First-principles data

zirconium chromium germanide (ZrCr6Ge6) (space group P6/mmm), (10-11) face, 7.6 Å thin film by r2SCAN+rVV10 (remark: doubtful) -> D(E) averaged from about 0.2 eV below to about 0.2 eV above EF 0.622 states/eV per atom, spin polarization ratio near the Fermi energy 13.13 %, largest local spin magnetic moment μ_spin 3.068 μB